Calculated properties

Within PBEsol on r²SCAN+rVV10 geometries, a freestanding HfO2 membrane with (111) faces and 5 cation layers, derived from the polar oIII polymorph (Pca2_1) (c-axis polarization, substitution of 2 Cl for one O on both sides of the slab (1 per side, cell area 45 Å²)) (remark: not checked against measurements; it may have no barrier to the lower form; only metastable) is found to have a vacuum level on the side the polarization points toward minus that on the opposite side of -1.87 eV. a freestanding ZrO2 membrane with (001) faces and 8 cation layers, derived from the polar oIII polymorph (Pca2_1) (bulk polarization along c, both surfaces with 2 H2O adsorbed apiece per 27 Å² cell, surface polarity assigned as cleaved) was studied in r²SCAN on r²SCAN+rVV10 geometries (remark: not checked against measurements; the film left that phase as it relaxed, and what it became depends on the search; sensitive to the arrangement of H), where its vacuum level on the side the polarization points toward minus that on the opposite side equals 0.00 eV. Within r²SCAN on r²SCAN+rVV10 geometries, a (0001) slab in vacuum with 6 cation layers cleaved from bulk wurtzite GaN (space group P6_3mc) (2×2 supercell, 4 F⁻ adsorbed on the positive surface and as many H⁺ on the negative surface per 35 Å² cell) (remark: not checked against measurements; the relaxation didn't fully converge; unsure, as the film's gap is nearly or fully closed in r2SCAN+rVV10; sensitive to the arrangement of H) is found to have a vacuum level on the side the polarization points toward minus that on the opposite side of 6.29 eV. a freestanding Hf0.5Zr0.5O2 membrane with (001) faces and 6 cation layers, derived from the polar oIII polymorph (Pca2_1) (polar c axis, alternating Hf and Zr planes, 1 H2O adsorbed on each surface per 26 Å² cell, surfaces labeled by the as-cut polarization) was studied in r²SCAN on r²SCAN+rVV10 geometries (remark: not checked against measurements; the film left that phase as it relaxed, and what it became depends on the search; sensitive to the arrangement of H), where its vacuum level on the side the polarization points toward minus that on the opposite side equals -0.41 eV.